First-principles data

r²SCAN on r²SCAN+rVV10 geometries predicts that a surface Mo atom (bonded to O and 10 Mo, and to C of the adsorbate; 1.0 Å below the adsorbate-free surface's top heavy atom) beside intact adsorbed W(CO)6 on (110) surface of molybdenum with a 2×1 superstructure of oxygen in threefold hollows at half-monolayer coverage (0.89 nm⁻² coverage) (remark: at best metastable, as a reacted form is lower) has an initial-state Bader charge of Mo (no core hole) of 0.64 e and a Bader charge of Mo with the core hole (hole charge included) of 0.17 e.